W on Hf's site next to interstitial H in HfZrO4 [Pc] (net spin 2 μB at charge +1 and 1 μB at charge 0, in a metastable form at charge 0) was studied in HSE (remark: such energies were too low in their lab check), where its Franck-Condon photoionization energy for electron release from charge 0 equals 1.83 eV.
An O atom (bonded to 4 In; 3.49 Å from the defect) at interstitial H (charge -1; as a hydroxyl; nearest metals In at 2.5 Å, In at 2.6 Å, In at 2.7 Å, Ga at 2.8 Å and Ga at 3.1 Å) in amorphous In-Ga oxide (In:Ga = 2:1) was studied in LAK on r2SCAN geometries (remark: such values missed their lab check; a learned potential made the glass; metals trap two of the electrons, and in HSE06 such forms are almost never as stable as charge +1; includes a lasting rearrangement of the glass), where its ¹⁷O quadrupolar coupling constant C_Q equals -2.16 MHz.
A free-standing 1.14 nm thick (110) film of WSi2 [I4/mmm] (5 atomic layers, with 5.6 H atoms/nm² adsorbed in an ordered layer on the top face, 300 K, current along [1-1-1]) was studied in r²SCAN (remark: not checked against measurements), where its conductance per unit width in the ballistic limit equals 5.76 G₀/nm, its area-specific ballistic conductance G<sub>bal</sub>/A equals 0.393 ×10¹⁵ S/m², its ratio of ballistic conductance per cross-sectional area to that of the bulk equals 2.58, its fraction of bulk conductivity at the same constant scattering time equals 1.43 and its ballistic conductance normalised by that of the bare film for the same transport direction equals 0.976.
Brittle cleavage parallel to the (100) crystallographic plane of orthorhombic titanium disilicide [Cmcm, #63] (C49 structure (a < c < b), atoms of the cut plane divided between the halves, one face ending in 1 Ti and 1 Si per cell, the other in 1 Ti and 3 Si per cell) was studied in r²SCAN, where its longitudinal stiffness coefficient C<sub>nnnn</sub> along the plane normal n equals 289 GPa.
CH<sub>2</sub>OH adsorbed on the Rh(111) surface with 1.3 preadsorbed acetylacetonate ligands per nm² (1.57 nm² cell, acac: acetylacetonate) was studied in RPBE//rev-vdW-DF2 (remark: the same calculation in rev-vdW-DF2 missed its lab check on clean surfaces; the clean surface's cell may differ in width), where its change in E<sub>ads</sub> with respect to the pristine surface (positive = less strongly bound) equals 0.02 eV.
anatase TiO2 with 1 Dy for Ti and 1 Ta for Ti in 16 formula units (lowest arrangement found, stress-free, space group P1, the ideal anatase cell's axes a ≤ b, single domain at 0 K and fixed strain) was studied in r2SCAN+rVV10 with PBEsol's Born charges and ε∞ (remark: this method missed its lab check; the cell is polar, so this may be a frozen ferroelectric's response), where its average static dielectric constant equals 47.0, its zero-frequency relative permittivity along a equals 53.9, its zero-frequency dielectric constant for E ∥ b equals 60.1 and its static dielectric constant along c equals 27.1.
A Zr atom (bonded to 6 O at 1.94 to 2.37 Å; 2.1 Å from the defect's centre; 0.4 Å into the amorphous ZrO2 from the interface) at an O vacancy (charge +2; 0.5 Å into the amorphous Al2O3 from the interface) in a stack of bilayer of a-ZrO<sub>2</sub> on top of a-Al<sub>2</sub>O<sub>3</sub> was studied in HSE06 ΔSCF (remark: atoms' shifts narrowly missed their lab check; one small model of the interface; includes a wider rearrangement of the stack; not converged with the cell's size), where its Zr 3d CLS vs. mean BE inside defect-free a-ZrO<sub>2</sub> equals 0.83 eV.
Within LDA on r2SCAN+rVV10 geometries, a freestanding (-111)-oriented monoclinic ZrO<sub>2</sub> (P21/c) thin film with a thickness of 6 cation layers (bare, doped with 1 Ta for Zr and 1 N for O per 44 Å² cell, dopants in the middle layers) (remark: not checked against measurements) is found to have a dissolution energy of monoclinic TaON in the host, releasing monoclinic ZrO<sub>2</sub> of 0.554 eV per Ta and a magnitude of the doping-induced change in the vacuum-level step of 0.10 eV.